Calculated properties

monoclinic ZrO2(-111) hydroxylated to 4.5 bridged OH groups/nm², Cl atom (bonded to Zr of the surface; one of 2 alike) of reacted PCl3 (split into ClP (on O) and 2 × Cl (on Zr)), θ = 0.75 nm⁻²
functional: r²SCAN+rVV10
remark: other products may be lower
bond length Cl-Zr (to the surface): 2.62 Å
height above the adsorbate-free surface's top heavy atom: 1.0 Å